Within r2SCAN+rVV10, the band of the bend of OH bonded to Si (the higher in wavenumber of 2 such; 2 modes per cell) at the reacting site before the step O-H* + O-MoCl4* → (O)2MoCl3* + HCl (earlier: MoCl5 binds at O-H and loses Cl as HCl) on amorphous SiO2 with a surface OH density of 4.1 nm⁻² (lateral cell size 1.5 nm²) (remark: such values missed their lab check in r2SCAN+rVV10; one small patch, and a learned potential made the glass) is found to have a harmonic wavenumber (intensity-weighted mean) of 879 cm-1.